OFR2 gives Co2Ir3NiAl6 (space group Pm) (remark: doubtful: it includes the strain energy of another functional's geometry) a formation energy from the elements of -0.8 eV per atom.

r²SCAN gives Lu₂ScNbO₇ (space group Cmcm, no. 63) a hole effective mass (harmonic mean over directions) of 3.042 m₀.

WC gives YNiIn (space group P6̄2m, no. 189) a calculated energy band gap of 0.0 eV.

PBEsol gives Hf₃S (space group P6₃22, no. 182) a bulk modulus of 134 GPa.

PBEsol predicts that LaCu₄Sn₂ (space group I4/mcm, no. 140) has a lowest zone-centre optic mode frequency (negative when imaginary) of 64.00 cm^-1.

PBEsol predicts that Zr₄Ta₂SiC₄ (space group C2/m, no. 12) has a D(E) averaged from about 0.4 eV below to about 0.4 eV above EF of 0.332 states/eV per atom.

PET-OMat-S (machine-learned potential) gives ordered Al₀.₈Ga₀.₂As (space group I4̄, no. 82) an isotropic shear modulus μ (Hill approximation) of 39.85 GPa, a Young's modulus E in the Hill approximation of 99.30 GPa, a Poisson's ratio (Voigt–Reuss–Hill average) of 0.246, an estimated Vickers hardness (empirical correlation) of 6.017 GPa, a vL (polycrystal) of 5.518 km/s and a transverse sound velocity vt of the polycrystalline aggregate of 3.202 km/s.

HSEsol predicts that Ni12In3Sn (space group P4/mmm) has a D(E) averaged from about 0.4 eV below to about 0.4 eV above EF of 0.280 states/eV per atom, a spin polarization around the Fermi energy of 1.49 % and a maximum spin magnetic moment on a single atom of 0.604 μ_B.

PET-MAD-S 1.6 (machine-learned potential) predicts that AuSn (space group Pm3̄m, no. 221) has a bulk modulus of 78 GPa.

r2SCAN+D3(BJ) predicts that C₂N₂Se₃ (space group Pnma, no. 62) has a hole effective mass (harmonic mean over directions) of 1.349 m₀.

r²SCAN gives PtNi₃S₆ (space group R3̄, no. 148) (R3̄ atomic arrangement with 50% mixed pairs) a formation energy from the elements of -0.4 eV per atom.

rVV10 gives C₂₀H₂₀AsF₆O₄S₁₂ (space group P1̄, no. 2) (pressurized to 2 GPa) a calculated energy band gap of 0.0 eV.